First-principles data

Compound & Symmetry & Case & Method & Result \\
\hline
Na2Li2CaBi2 & R-3m & - & vdW-DF-C09 & elastic constant C33 43.86 GPa; elastic constant C44 17.26 GPa; Poisson's ratio (Hill average) 0.204; longitudinal speed of sound in a polycrystal 3.309 km/s; transverse speed of sound in a polycrystal 2.019 km/s; elastic Debye temperature 223.5 K \\
zinc cyanamide & #194 & - & LDA & elastic constant C33 448.7 GPa; elastic constant C44 4.59 GPa; Poisson's ratio (Hill average) 0.404 \\
HfGaAlMgO$_6$ & #146 & - & PBEsol & elastic constant C33 274.0 GPa; elastic constant C44 81.54 GPa; Poisson's ratio (Hill average) 0.293; longitudinal speed of sound in a polycrystal 6.883 km/s; transverse speed of sound in a polycrystal 3.723 km/s; elastic Debye temperature 572.1 K \\
LuZrSbO6 & P312 & - & r2SCAN & elastic constant C33 181.1 GPa; elastic constant C44 91.12 GPa; Poisson's ratio (Hill average) 0.289; longitudinal speed of sound in a polycrystal 6.245 km/s; transverse speed of sound in a polycrystal 3.401 km/s; elastic Debye temperature 480.4 K \\
Pb$_3$Si$_3$N$_8$ & #174 & - & r2SCAN & elastic constant C33 305.7 GPa; elastic constant C44 42.73 GPa; Poisson's ratio (Hill average) 0.278; longitudinal speed of sound in a polycrystal 5.045 km/s; transverse speed of sound in a polycrystal 2.799 km/s; elastic Debye temperature 386.9 K \\
TaCo3 & P63/mmc & - & r2SCAN & elastic constant C33 523.1 GPa; elastic constant C44 127.5 GPa; Poisson's ratio (Hill average) 0.281; longitudinal speed of sound in a polycrystal 6.016 km/s; transverse speed of sound in a polycrystal 3.319 km/s; elastic Debye temperature 485.8 K \\
GaB$_2$NSb$_2$ & #156 & - & HSE06 & elastic constant C33 270.0 GPa; elastic constant C44 64.46 GPa; Poisson's ratio (Hill average) 0.211; longitudinal speed of sound in a polycrystal 5.983 km/s; transverse speed of sound in a polycrystal 3.621 km/s; elastic Debye temperature 472.5 K \\
Zn$_4$FeTi$_5$ & #123 & - & LDA & elastic constant C33 153.2 GPa; elastic constant C44 50.47 GPa; largest spin moment on one atom 0.170 μB; Poisson's ratio (Hill average) 0.385; longitudinal speed of sound in a polycrystal 5.471 km/s; transverse speed of sound in a polycrystal 2.369 km/s \\
Be$_2$CdMgTe$_4$ & #156 & - & PBEsol & elastic constant C33 107.0 GPa; elastic constant C44 10.85 GPa; Poisson's ratio (Hill average) 0.332; longitudinal speed of sound in a polycrystal 3.716 km/s; transverse speed of sound in a polycrystal 1.866 km/s; elastic Debye temperature 206.1 K \\
CoRuLaSi$_2$ & #119 & - & r2SCAN & elastic constant C33 139.8 GPa; elastic constant C44 93.91 GPa; Poisson's ratio (Hill average) 0.224; longitudinal speed of sound in a polycrystal 5.823 km/s; transverse speed of sound in a polycrystal 3.472 km/s; elastic Debye temperature 445.2 K \\
Pb$_5$Pt$_2$ & #166 & - & r2SCAN & elastic constant C33 72.19 GPa; elastic constant C44 23.43 GPa; Poisson's ratio (Hill average) 0.393; longitudinal speed of sound in a polycrystal 2.639 km/s; transverse speed of sound in a polycrystal 1.109 km/s; elastic Debye temperature 124.5 K \\
CoHf$_6$S$_2$ & #189 & - & PBEsol & elastic constant C33 236.1 GPa; elastic constant C44 95.65 GPa; Poisson's ratio (Hill average) 0.280; longitudinal speed of sound in a polycrystal 4.444 km/s; transverse speed of sound in a polycrystal 2.458 km/s; elastic Debye temperature 316.0 K \\
Pd$_2$Ni$_2$Ba$_2$Sb$_3$ & #119 & at the lattice parameters of Ba$_2$Pt$_2$Pd$_2$Sb$_3$ & PBEsol & elastic constant C33 94.05 GPa; elastic constant C44 28.91 GPa; Poisson's ratio (Hill average) 0.296; longitudinal speed of sound in a polycrystal 3.627 km/s; transverse speed of sound in a polycrystal 1.951 km/s; elastic Debye temperature 222.4 K \\
LaH2Br & R-3m & - & rev-vdW-DF2 & elastic constant C33 37.59 GPa; elastic constant C44 9.38 GPa; Poisson's ratio (Hill average) 0.247 \\
Rh$_2$MnGe$_4$ & #123 & - & r2SCAN & elastic constant C33 246.0 GPa; elastic constant C44 23.89 GPa; Poisson's ratio (Hill average) 0.410; longitudinal speed of sound in a polycrystal 4.865 km/s; transverse speed of sound in a polycrystal 1.903 km/s; elastic Debye temperature 261.6 K \\
TlYSeTe & #187 & - & HSE06 & elastic constant C33 64.95 GPa; elastic constant C44 20.46 GPa; Poisson's ratio (Hill average) 0.262; longitudinal speed of sound in a polycrystal 3.133 km/s; transverse speed of sound in a polycrystal 1.779 km/s; elastic Debye temperature 185.7 K \\